We ran ωB97M-V//r2SCAN+rVV10 on SiH3(NMe2) adsorbed on hydroxylated monoclinic ZrO2(001), with 7.5 bridging OH per nm² (coverage 0.93 per nm², reacted: SiC2H10N (with H from the surface, on O and Zr)) (remark: not checked against measurements; other products may be lower) and found that its reactive adsorption energy E_ads vs. gas-phase adsorbate (more negative = stronger binding) is -1.24 eV.
We ran r2SCAN+rVV10//rev-vdW-DF2 on the dissociation of adsorbed Mo(PF₃)₃ into adsorbed Mo(PF₃)₂ and PF₃ on the Si-terminated Mo₅Si₃(110) surface (remark: this method puts whole depositions too far uphill) and found that its reaction energy with each species adsorbed separately is 0.27 eV.
We ran HSE06 ΔSCF on r2SCAN geometries on a Zn atom (neighbours O at 1.96, 2.07 and 2.23 Å; H at 1.56 Å; nearest metal Zn at 2.79 Å; 1.56 Å from the defect) at interstitial H (charge -1; as H on metal; nearest metals Zn at 1.6 Å, Ga at 1.9 Å, Ga at 2.7 Å, Zn at 2.7 Å and Zn at 3.6 Å) in amorphous In-Ga-Zn oxide (In:Ga:Zn = 1:3:2) (remark: not checked against measurements; a learned potential made the glass; usually not the lowest form at this charge; without the cell's charged background, about 0.2 eV higher per unit of positive charge) and found that its Zn 2p core-level shift (CLS) from the mean Zn binding energy in the pristine film is 0.13 eV.
We ran LAK on r2SCAN geometries on the nearest metal to an H on metal at an O vacancy holding one H (charge +1) in amorphous 4:1:1 indium-gallium-zinc oxide (remark: such values missed their lab check; a learned potential made the glass) and found that its arithmetic mean of the unsigned ⁷¹Ga quadrupole couplings C_Q (eQV_zz/h) at 6 such gallium sites is 17.5 MHz, its minimum magnitude of C_Q(⁷¹Ga) over 6 such Ga sites is 8.9 MHz, its magnitude of the strongest ⁷¹Ga NMR quadrupolar coupling C_Q among 6 such Ga sites is 29.2 MHz and its 1σ spread of the ⁷¹Ga NQCC (C_Q, absolute value) across 6 Ga-occupied sites is 8.3 MHz.
When an O atom (neighbours Ga at 1.88 Å (which has 4 O), Ga at 1.97 Å (2 O), In at 2.12 Å (5 O), Zn at 2.31 Å (4 O); 2.64 Å from the defect) at an O vacancy holding one H (charge 0; as H on metal; the missing O was bonded to 1 In, 1 Ga and 1 Zn; nearest metals Ga at 2.1 Å, Zn at 2.2 Å, In at 2.5 Å, Zn at 3.0 Å and Zn at 3.5 Å) in amorphous In-Ga-Zn oxide (In:Ga:Zn = 4:2:3) is calculated with HSE06 on r2SCAN geometries (remark: not checked against measurements; a learned potential made the glass; it may ionize in a larger cell; this form is never the stable one in HSE06), the oxygen-17 isotropic hyperfine coupling (HFC) is -36.8 MHz, the smallest-magnitude ¹⁷O A-tensor principal component is -27.2 MHz, the intermediate-magnitude principal component of the oxygen-17 hyperfine interaction is -27.6 MHz and the largest-magnitude principal value of the ¹⁷O hyperfine tensor is -55.7 MHz.
When a rearranged form of bare β-Si3N4(0001), after adsorbing 9.3 Cl per nm² (1.50 nm² cell) is calculated with r2SCAN+rVV10 (remark: a rebuilt layer, which a real surface needn't reach), the mean QTAIM (Bader) atomic charge in the starting surface, surface N subsequently bonded to 1 added Cl is -2.30 e, the mean Bader charge of surface N bonded to 1 added Cl, after modification is -1.65 e, the average initial length of the N–Si back bonds left unbroken by the modification, for surface N atoms that bond to 1 added Cl is 1.695 Å and the avg. N-Si back bond length, modified surface, intact bonds, surface N with 1 added Cl is 1.740 Å.
When a substitutional Hg atom (Hg_C) in cubic diamond (C) (charge 0, spin 1, about C2v symmetry, nucleus: C with 4 C at 1.53 to 1.58 Å, 3.8 Å from the atom with the most spin, mean of 2 alike) is calculated with hybrid DFT (HSE06), the smallest-magnitude principal value of the ¹³C hyperfine tensor is 5.52 MHz, the middle principal component of the carbon-13 HFC tensor (ordered by magnitude) is 5.66 MHz, the principal ¹³C hyperfine coupling constant of largest magnitude is 7.32 MHz and the core-polarization contribution to the ¹³C isotropic hyperfine coupling constant is -0.34 MHz.
We ran harmonic transition-state theory on optB88-vdW//rev-vdW-DF2 on the reaction SiHN(CH3)2* → N(CH3)2* + SiH* on Mo/Si-terminated tetragonal MoSi2(110) (remark: the same calculation in rev-vdW-DF2 missed its lab check on barriers) and found that its log10 of the forward rate constant in s⁻¹ at 200 °C is 7.1, its log10 of the forward rate constant in s⁻¹ at 300 °C is 8.3, its log10 of the forward rate constant in s⁻¹ at 400 °C is 9.1 and its log10 of the reverse reaction rate per site in s⁻¹ at unit coverages and 300 °C is 7.2.
We ran HSE06 on r2SCAN+rVV10 geometries on wurtzite Al₀.₇₅Sc₀.₂₅N with C and O substituting for 2.08% and 2.08% of the anions, respectively (stress-free, one quasi-random Al36Sc12CN46O cell, uniform polarization reversal through the layered hexagonal structure) (remark: not checked against measurements) and found that its energy barrier for polarization reversal is 113.3 meV per formula unit.
We ran PBEsol on HSE06 geometries on Si on the Hf site adjacent to interstitial H (Si_Hf–Hᵢ) in HfSiO₄ in I4₁/amd, #141 (charge +2, spin 1/2, about C1 symmetry, nucleus: O with 1 Si at 1.67 Å and 1 Hf at 2.15 Å, with the most spin) and found that its isotropic hyperfine parameter a for ¹⁷O is -21.9 MHz, its ¹⁷O anisotropic hfi parameter (A∥ − a)/2 is -77.4 MHz, its ¹⁷O quadrupolar coupling constant CQ is -7.32 MHz and its net spin within the atom's Voronoi cell is 0.506 electrons.
When an O atom (bonded to 1 In, 1 Ga and 1 Zn; 2.89 Å from the defect) at an O vacancy holding one H (charge -1; as H on metal; the missing O was bonded to 1 In, 2 Ga and 1 Zn; nearest metals Ga at 1.8 Å, Ga at 2.2 Å, In at 2.5 Å, Ga at 3.0 Å and Zn at 3.2 Å) in amorphous In-Ga-Zn oxide (In:Ga:Zn = 3:2:1) is calculated with HSE06 on r2SCAN geometries (remark: such values missed their lab check; a learned potential made the glass; it may ionize in a larger cell; metals trap two of the electrons, and in HSE06 such forms are almost never as stable as charge +1; includes a lasting rearrangement of the glass), the ¹⁷O QCC (C_Q) is 5.15 MHz.
We ran PBE0-D3(BJ) on r2SCAN+rVV10 geometries on one N2 molecule in glassy SiO_x at x = 1.75 (Si₄₀O₇₀ structural model) (at one cell's lowest site, centred 3.4 Å from the nearest atom of the undisturbed glass, closest contact N to O 3.31 Å) (remark: not checked against measurements; the glass is a bond-switching model) and found that its insertion energy (from the gas phase, negative when bound) is -0.32 eV.